| Crystal | System | Method | Remark | Result |
|---|---|---|---|---|
| wurtzite Al0.67Sc0.33N with Mg on 2.08% of the cation sites and Hf on 2.08% of the cation sites | stress-free, one quasi-random Al30Sc16HfMgN48 cell | r²SCAN | the same calculation in r2SCAN+rVV10 missed its lab check | high-frequency dielectric constant perpendicular to the c axis 5.00; ε∞ (E ∥ c) 5.26 |
| P substituting for Se beside an empty Se site in the other Se sublayer of an unsupported 2H-WSe<sub>2</sub> monolayer | - | HSE | not checked against measurements | formation energy when neutral (from black P and solid Se) 4.28 eV |
| solution-phase reaction CH<sub>3</sub>C(O)OOH + Ge(OH)(GeH<sub>3</sub>)<sub>2</sub>(SiH<sub>3</sub>) → CH<sub>3</sub>COOH + Ge(OH)(GeH<sub>3</sub>)(SiH<sub>3</sub>)(OGeH<sub>3</sub>) (solvent: water) | 1 molar in pure water, molecules treated as undissociated, explicit solvent omitted | ωB97M-V/C-PCM//B3LYP-D4 | checked against only a few measurements | ΔG at 25 °C -358.7 kJ/mol |
| clean (110) facet of W | reaction [C2H3O2]* + Mo(MeCp)(CO)2(NO) → [C2H3O2]Mo(MeCp)(CO)(NO)* + CO (Mo(MeCp)(CO)2(NO) = dicarbonyl(methylcyclopentadienyl)(nitrosyl)molybdenum) at a full inhibitor layer of acetic acid (bound by AcOH → C2H3O2* + ½ H2; 7.4 per nm²), less one molecule per cell,, in-plane cell area 1.48 nm², pressure of the gas 10 Pa | transition-state theory on optB88-vdW//r2SCAN+rVV10 | not checked against measurements; an unconfirmed saddle; with estimated vibrations | common logarithm of the net per-site reaction rate in s⁻¹ at 150 °C, competition from other reactions ignored -24.1; common logarithm of the net per-site reaction rate in s⁻¹ at 250 °C, competition from other reactions ignored -20.5; common logarithm of the net per-site reaction rate in s⁻¹ at 350 °C, competition from other reactions ignored -18.0 |